Task: estimate the DFT (r2SCAN) result for an O atom (bonded to 2 Ga and 1 Zn; 3.98 Å from the defect) at an O vacancy (charge 0; the missing O was bonded to 2 In and 1 Ga; nearest metals In at 1.5 Å, Ga at 1.7 Å, In at 2.5 Å, Zn at 3.2 Å and In at 3.5 Å) in underdense amorphous InGaZnO4 of density 5.53 g/cm³ (remark: such values missed their lab check; a learned potential made the glass).
Answer: quadrupole coupling C_Q of ¹⁷O 4.82 MHz and field-gradient asymmetry η 0.49

Q: What does DFT (r2SCAN) give for beta-Ga2O3 (C2/m) containing 1.6×10²¹ niobium atoms per cubic centimeter in place of 4.17% of its gallium atoms (periodic array of neutral dopants, site beside 6 O, at the undoped r2SCAN lattice, site symmetry m, no spin-orbit coupling) (remark: not checked against measurements; one dopant per cell can't show mixed charge states; dopant states pin the Fermi level, so the carrier count is an estimate)?
A: The number of free electrons per dopant is 0.35.

Q: What does ωB97M-V//ωB97X-D3(BJ) give for the gas-phase dissociation SiBr(NMe2)2 → SiBr(NMe2) + NMe2 (remark: not checked against measurements)?
A: The bond dissociation energy at 0 K is 1.82 eV.

Task: estimate the HSE06 on r2SCAN+rVV10 geometries result for polar orthorhombic (Pca21) HfO2 ((011) film at 0% biaxial strain, uniform polarization reversal with the polar and spacer layers swapping roles).
Answer: theoretical band gap (at the transition state) 6.4 eV

Q: What does PBEsol on rescaled r2SCAN geometries give for rhodium silicide (RhSi) (#62)?
A: The energy of formation is -0.9 eV/atom.
In experiments on RhSi (P213), the formation enthalpy is -122.17 kJ/mol, or -0.63312 eV/atom.

Task: estimate the r2SCAN + harmonic transition-state theory result for an O vacancy near the interface of amorphous SiO2 on amorphous InGaZnO4 (3.3 Å into the amorphous InGaZnO4 from interface 1, total charge +1, reaction: H in the O vacancy → the vacancy + H on a nearby anion) (remark: one path at one site in one model; only H's modes are counted; no tunnelling; not checked against measurements).
Answer: kinetic isotope effect on the reverse rate, hydrogen over deuterium (at 125 °C) 4.9 and kinetic isotope effect on the reverse rate, hydrogen over deuterium (at 400 °C) 2.5

Q: What does DFT (r2SCAN) give for the hcp Ru(0001) / Al3-terminated C15 Al2Ca(111) junction (listed from the bottom up, matched at 4:1 surface cells, strained by up to 2.2%, close-packed rows parallel) (remark: an idealized interface)?
A: The interlayer spacing (between the lower Ru and the upper Al2Ca) is 1.98 Å, the shortest Ru-Al distance (between the lower Ru and the upper Al2Ca) is 2.55 Å and the shortest Ru-Ca distance (between the lower Ru and the upper Al2Ca) is 3.83 Å.

Q: What does ωB97X-D3(BJ) give for the transition state of the gas-phase reaction SiCl3(CH2CH2CH3) + cyclo[NHSiH2NHSiH2] → SiCl2(CH2CH2CH3)(cyclo[NSiH2NHSiH2]) + HCl (singlet path; second reactant: a molecular model of a silazane ring of two Si; surface modeled: silicon nitride)?
A: The H-Cl distance (forming bond) is 1.86 Å and the H-Cl Mayer bond order (forming bond) is 0.31.